Simulation summary

Calculations on Sc₁₀Ga₃Sb₃ (P6̄2m) with r2SCAN (remark: the magnetic order is undecided) yield a net magnetic moment of 0.05 μB per atom.

Calculations on zinc-blende MgS with r2SCAN yield a net magnetic moment of 0.00 μB per atom.

With r2SCAN, we obtain for HfMoMn (Imma) a net magnetic moment of 0.00 μB per atom.

Calculations on ZnP₄O₁₁ (P1̄) with r2SCAN yield a net magnetic moment of 0.00 μB per atom.

Calculations on AgZn3InS5 (P1) with r2SCAN+rVV10 yield a net magnetic moment of 0.00 μB per atom.

With HSE06, we obtain for NiMnP₂O₇ (C2) a net magnetic moment of 0.00 μB per atom.

With r2SCAN+rVV10, we obtain for CaCr₂F₁₂ (R3̄) (remark: the magnetic order is undecided) a net magnetic moment of 0.13 μB per atom.

Calculations on TlAuO2 (R-3m) with r2SCAN yield a net magnetic moment of 0.00 μB per atom.

Calculations on KLaSiSe₄ (P2₁) with r2SCAN yield a net magnetic moment of 0.00 μB per atom.

With r2SCAN, we obtain for NaCdAsO4 (Pnma) a net magnetic moment of 0.00 μB per atom.

With r2SCAN, we obtain for Mg₂Ir₅GaB₂ (P4/mbm) a net magnetic moment of 0.00 μB per atom.

Calculations on Tb₂Co₂Al (Immm) with r2SCAN (remark: 4f moments left out) yield a net magnetic moment of 0.00 μB per atom.

Calculations on Cs3Co(NO2)6 (Fm-3) with r2SCAN+rVV10 yield a net magnetic moment of 0.00 μB per atom.

With r2SCAN, we obtain for NiAl₃₁O₄₈ (P1) a net magnetic moment of 0.01 μB per atom.

With HSE06+D3, we obtain for Ga3SiCN3 (Pm) a net magnetic moment of 0.00 μB per atom.

With HSE06, we obtain for Ba2Nb2O7 (C2/m) a net magnetic moment of 0.00 μB per atom.

With r2SCAN, we obtain for GdMg₂Co (Cmcm) (remark: the magnetic order is undecided) a net magnetic moment of 1.58 μB per atom.

Calculations on PbZrO₃ (Amm2) with r2SCAN+rVV10 yield a net magnetic moment of 0.00 μB per atom.

With r2SCAN, we obtain for Ta₂Mo₅ (R3̄m) a net magnetic moment of 0.00 μB per atom.

Calculations on Ba2LaRuO6 (C2/m) with r2SCAN yield a net magnetic moment of 0.00 μB per atom.

Calculations on InSb₂Se (P4/mmm) with r2SCAN+rVV10 yield a net magnetic moment of 0.00 μB per atom.

Calculations on Na₂ZnSiSe₄ (I4̄) with r2SCAN+rVV10 yield a net magnetic moment of 0.00 μB per atom.

Calculations on Ru₇B₃ (P6₃mc) with PBEsol yield a net magnetic moment of 0.00 μB per atom.

With r2SCAN, we obtain for ZrPd₅Si (P4/mmm) a net magnetic moment of 0.00 μB per atom.